When the In(101)/MgAl2O4(001) interface is calculated with r2SCAN+rVV10 with HSE06 band edges, the electron barrier height is 2.89 eV.
We ran r2SCAN with HSE06 band edges on Sc2Pt on Si(111) (remark: this method failed its lab check) and found that its electron barrier height is 0.25 eV and its hole barrier height is 0.87 eV.
We ran r2SCAN+rVV10 on Fddd TiSi2(010) on Pnnm In4Se3(010) (remark: this method failed a lab check: work of separation) and found that its work of separation is 0.62 J m⁻².
We ran r2SCAN+rVV10 on a film of As2Se3(010) [P2_1/c] on GeTe(100) [Fm-3m] and found that its work of separation is 0.36 J m⁻², its minimum atom–atom distance between film and substrate is 3.18 Å and its interface dipole Δ is 0.10 eV.
We ran r2SCAN with HSE06 band edges on crystalline PtW deposited on amorphous Al2O3, with 4.5 O/nm² at the interface (remark: a learned potential made the glass; doubtful) and found that its hole barrier height is 3.191 eV.
When the Pt3Sn(111)/W-terminated WC(0001) interface is calculated with r2SCAN+rVV10, the equilibrium interfacial distance d0 is 2.23 Å.
When Ta2C on a SiGe(110) substrate is calculated with r2SCAN with HSE06 band edges (remark: this method failed its lab check), the electron barrier height is 0.55 eV and the hole barrier height is 0.48 eV.
We ran HSE on Si(111)/NiSi(101) heterointerface with Sn atoms occupying Si sites (1.95·10¹⁴ at./cm²) (remark: an idealized interface; the same calculation in r2SCAN failed its lab check) and found that its interfacial segregation energy (Si bulk reference) is -0.55 eV, its dopant energy at the interface relative to that in bulk NiSi is -0.95 eV, its energy to move the dopant from the silicon interior to the NiSi interior is 0.40 eV and its change in n-type Schottky barrier height (doped − undoped) is -0.03 eV.
We ran r2SCAN+rVV10 on I-42d MgGeP2(110) on I-42d AgAlS2(110) (remark: not checked against measurements) and found that its VBM of MgGeP2 relative to AgAlS2 is 0.65 eV and its CBM of MgGeP2 relative to AgAlS2 is -0.19 eV.
When the Si1−xGex (x = 0.65625)/Si1−xGex (x = 0.25) interface on Si0.75Ge0.25(001) is calculated with HSE06 + SOC, the CBM of Si0.75Ge0.25 relative to Si0.34375Ge0.65625 is -0.191 eV, the VBM of Si0.34375Ge0.65625 relative to Si0.75Ge0.25 is 0.422 eV, the calculated Eg(Si0.34375Ge0.65625) is 0.789 eV and the calculated Eg(Si0.75Ge0.25) is 1.020 eV.
We ran r2SCAN+rVV10 on Ir(001) on PbF2(111) (fluorite structure) (remark: this method failed a lab check: a work of adhesion's change between two substrates) and found that its work of separation is 1.03 J m⁻², its work of adhesion (limited to the metal's work of cohesion) is 1.03 J m⁻² and its contact angle θ is 135 °.
When Sb in place of Si at the interface of CoSi2(111) on Si(111), type A (1.95×10¹⁴ per cm²) is calculated with HSE (remark: the contact is strongly strained; an idealized interface; the same calculation in r2SCAN failed its lab check), the interfacial segregation energy (Si bulk reference) is -0.55 eV, the dopant energy at the interface relative to that in bulk CoSi2 is -0.54 eV and the energy to move the dopant from the silicon interior to the CoSi2 interior is -0.01 eV.
When Au(111) [Fm-3m] deposited on PbO(100) [Pbcm] is calculated with r2SCAN+rVV10 with HSE06 band edges (remark: this method failed a lab check: a barrier's change between two metals on one substrate), the electron barrier height is 1.23 eV and the hole barrier height is 1.67 eV.
When the GaAs1−xSbx (x = 0.75)/ZnTe interface on ZnTe(110) is calculated with HSE06 + SOC (remark: this method failed a lab check: barrier for electrons), the CBM of ZnTe relative to GaAs0.25Sb0.75 is 0.976 eV.
When the Ca0.5Pb0.5Zr0.25Ti0.75O3/CaSnO3 interface on NdScO3(001) is calculated with a dielectric-dependent hybrid + SOC (remark: this method failed a lab check: barrier for electrons), the CBM of CaSnO3 relative to Ca0.5Pb0.5Zr0.25Ti0.75O3 is 0.312 eV.
When HfN on a SiGe(110) substrate is calculated with r2SCAN with HSE06 band edges (remark: this method failed its lab check), the electron barrier height is 0.83 eV and the hole barrier height is 0.21 eV.
We ran r2SCAN+rVV10 on Pmmn Ag3Sn(100) on I-42d MgGeP2(110) (remark: this method failed a lab check: work of separation) and found that its work of separation is 1.11 J m⁻².
When Os3W deposited on amorphous Al2O3 is calculated with r2SCAN with HSE06 band edges (remark: a learned potential made the glass; doubtful), the hole barrier height is 3.919 eV.
When P63/mmc MoSe2(0001) on I4/mmm Sr2TiO4(001) is calculated with r2SCAN+rVV10 with HSE06 band edges, the VBM of MoSe2 relative to Sr2TiO4 is 0.18 eV and the CBM of MoSe2 relative to Sr2TiO4 is -1.95 eV.
When amorphous P2O5 on InGaAs2 is calculated with r²SCAN (remark: a learned potential made the glass; this method failed its lab check), the mass density of the insulator is 1.923 g/cm³ and the high-frequency dielectric constant of the insulator is 1.993.
We ran r2SCAN+rVV10 with HSE06 band edges on BaMg2P2(0001) [P-3m1] on top of MgGeO3(110) [C2/c] and found that its VBM of BaMg2P2 relative to MgGeO3 is 3.53 eV and its CBM of BaMg2P2 relative to MgGeO3 is 0.70 eV.
We ran r2SCAN+rVV10 on a film of Co2FeAl(111) [Fm-3m] on HfO2(101) [P4_2/nmc] and found that its minimum atom–atom distance between film and substrate is 1.78 Å and its interface dipole Δ is 0.10 eV.
We ran r²SCAN on crystalline Ir3Au on amorphous Al2O3 (remark: a learned potential made the glass; this method failed its lab check) and found that its effective work function is 5.401 eV.
We ran r²SCAN on MgNi on amorphous HfO2 (remark: a learned potential made the glass; this method failed a lab check: effective work function on HfO₂) and found that its effective work function is 3.416 eV.